## wurtzite ZnO (space group P63mc, hexagonal), defect pair of an Al atom occupying a Zn lattice site and a Cu atom occupying a Zn lattice site, charge +1, spin 1/2, about Cs symmetry, nucleus: Zn with 4 O at 1.96 to 1.97 Å, 3.28 Å from the atom with the most spin, mean of 2 alike
PBEsol on HSE06 geometries results
quadrupole coupling eQVzz/h of ⁶⁷Zn: 2.33 MHz
net spin on the atom (in its Voronoi cell): 0.001 electrons

## hexagonal GaN, defect pair of an Al atom occupying a Ga lattice site and a Li atom occupying a Ga lattice site, net spin 3 μB at charge +1 and 2 μB at charge 0
HISS results
remark: the same atoms are lower as another defect; the spin is unsure; such values missed their lab check
vertical emission energy if radiative (electron capture at charge +1): 2.81 eV
vertical photoionization energy (hole release from charge +1): 1.24 eV

## monoclinic HfO2, defect pair of an In atom occupying a Hf lattice site and interstitial H, net spin 1 μB at charge -1 and 0 μB at charge -2, in a metastable form at charge -1
DD-r²SCAN + one-dimensional multiphonon theory with HSE06 coupling results
remark: one charge is never the lowest (negative U); the pair isn't bound at some charges; the host also self-traps holes; other routes probably dominate; depends on where the coupling is taken; such values missed their lab check badly, and real capture can be far faster
direct multiphonon capture cross-section at 300 K (hole capture at charge -2): 9.8e-19 cm²

## Al diffusion along the [1-100] symmetric tilt boundary with a (11-22) boundary plane in hcp Ru
RPBE results
remark: the same calculation in r2SCAN missed its lab check
migration barrier of the pair of substitutional Al and a vacancy on Ru sites (along [1-100]): 1.81 eV
migration barrier of the pair of substitutional Al and a vacancy on Ru sites (along [11-2-3]): 1.34 eV

## wurtzite AlN, defect pair of a Zr atom occupying an Al lattice site and a Zr atom occupying an Al lattice site, charge -1, spin 1/2, about Cs symmetry, nucleus: Al with 4 N at 1.88 to 1.90 Å, 5.4 Å from the atom with the most spin, mean of 2 alike
HSE06 results
remark: the isotropic part lacks core polarization
isotropic ²⁷Al hyperfine coupling a: 6.31 MHz
axial ²⁷Al hyperfine coupling b (A∥ = a + 2b): 0.43 MHz

## amorphous oxide of In and Zn in the atomic ratio 1:1, O atom (bonded to 4 In; 3.01 Å from the defect) at an O vacancy with one H 4.6 Å away (charge -1; as H on metal; the missing O was bonded to 3 In and 1 Zn; the metals nearest to the vacant site are In at 1.7 Å, In at 2.3 Å, In at 2.5 Å, In at 2.5 Å and Zn at 3.5 Å)
LAK on r²SCAN geometries results
remark: such values missed their lab check; a learned potential made the glass; it may ionize in a larger cell; metals trap two of the electrons, and in HSE06 such forms are almost never as stable as charge +1
quadrupole coupling C_Q of ¹⁷O: 1.56 MHz

## slab model of the monoclinic HfO2 (111) surface (P21/c, free-standing, 6 cation layers), bare, doped with 1 Si for Hf per 49 Å² cell, dopants in the outermost cation layer
r²SCAN+rVV10 results
remark: not checked against measurements
mean change on doping in the bond vectors of cation layer 1 (counted from the face near the dopants): 0.60 Å
mean change on doping in the bond vectors of cation layer 2 (counted from the face near the dopants): 0.14 Å
mean change on doping in the bond vectors of cation layer 3 (counted from the face near the dopants): 0.05 Å
mean change on doping in the bond vectors of cation layer 4 (counted from the face near the dopants): 0.03 Å
mean change on doping in the bond vectors of cation layer 5 (counted from the face near the dopants): 0.01 Å
mean change on doping in the bond vectors of cation layer 6 (counted from the face near the dopants): 0.01 Å

## HfZrO4 (space group Pc, monoclinic), S atom occupying an O lattice site, on the O site with 2 Hf + 1 Zr neighbours at a mean 2.11 Å, net spin 1 μB at charge +3 and 0 μB at charge +2, in a metastable form at charge +3
HSE06 results
remark: one charge is never the lowest (negative U); such values missed their lab check
relaxation energy (charge +3, from the geometry of charge +2): 0.88 eV
Huang Rhys factor (charge +3, from the geometry of charge +2): 26
effective phonon energy (charge +3, along the +3/+2 configuration coordinate): 26 meV
relaxation energy (charge +2, from the geometry of charge +3): 1.31 eV
Huang Rhys factor (charge +2, from the geometry of charge +3): 39
effective phonon energy (charge +2, along the +3/+2 configuration coordinate): 29 meV

## clean β-Ga2O3(010) slab, O atom (bonded to H and C, and to Ga of the surface; donating an H bond to O) of intact adsorbed MeOH, coverage 0.73 per nm²
r²SCAN on r²SCAN+rVV10 geometries results
remark: the surface is metastable, as it has a lower form
Bader charge of O (ground state): -1.23 e
Bader charge of O (with the core hole, counting its charge): -0.74 e
adsorbate's gain of Bader electrons with the core hole (which overstates the charge transfer): 0.24

## a single Sb adatom on bare β-Si3N4(0001)
HSE06//r²SCAN+rVV10 results
remark: the same calculation in r2SCAN+rVV10 missed its lab check on barriers; the surface is metastable, as it has a lower form
hopping diffusion barrier in the easiest direction: 1.717 eV

## V_O with 2 N substituted for 2 adjacent O near the amorphous SiO2/amorphous InGaZnO4 interface (model 2), 6.6 Å into the amorphous InGaZnO4 from interface 1
HSE06 results
remark: one site in one model; involves a charge at which two N have bonded as N2 or its anion
net spin moment (charge state +5): 1 μB
largest Hirshfeld spin of one atom, on N (charge state +5): 0.40 μB

## amorphous In-Ga-Zn oxide (In:Ga:Zn = 1:4:1), O atom (bonded to 3 Ga and 1 Zn at 1.87 to 2.17 Å), defect-free, quenched sample 7
LAK on r²SCAN geometries results
remark: such values missed their lab check; a learned potential made the glass
quadrupole coupling C_Q of ¹⁷O: -2.96 MHz

## Ti diffusion in Cu (bulk)
RPBE+D4 results
remark: the same calculation in r2SCAN missed its lab check
energy of the substitutional Ti above the most stable state of Ti there: 0.00 eV
energy of the pair of substitutional Ti and a vacancy on Cu sites above the most stable state of Ti there: 1.64 eV

## aqueous SiF3-OSiH3 + HF2⁻ reaction (Si–O cleavage, SiO2 cluster model), 1 further explicit water, etchant at 1 mol/L, associative path
LC-ωPBE-D3(BJ)/SMD//B3LYP-D4 results
remark: this method missed its lab check; no saddle was found, so a constrained structure stands in for it; with so few waters the separated reactants lie too high, so the etchant seems too reactive
Gibbs energy of the first transition state relative to the separated reactants (Si-F forms and H transfer, 25 °C): 31.9 kJ/mol

## •As(Ga2As) dangling bond near the Al2O3/GaAs(001) interface with As termination, 1.2 Å into the GaAs from interface 1, the upper As-terminated (001) face of GaAs against Al2O3, total charge 0, reaction: As• + HF → As-F + H
r2SCAN results
remark: one path at one site in one model; the released atom ends up bonded, not free; an end point may not be fully relaxed; more than one step, with one saddle converged; the path dips below its start; not checked against measurements
forward barrier: 2.01 eV

## monoclinic ZrO2, Sc atom occupying a Zr lattice site, charge +1, spin 1, about C1 symmetry, nucleus: O with 3 Zr at 2.06 to 2.14 Å, 2.73 Å from the atom with the most spin
HSE06 results
remark: a lower, rearranged state exists
principal ¹⁷O hyperfine value (smallest in size): 0.96 MHz
principal ¹⁷O hyperfine value (middle in size): 1.18 MHz
principal ¹⁷O hyperfine value (largest in size): -8.80 MHz
core-polarization part of the isotropic ¹⁷O hyperfine coupling: 2.69 MHz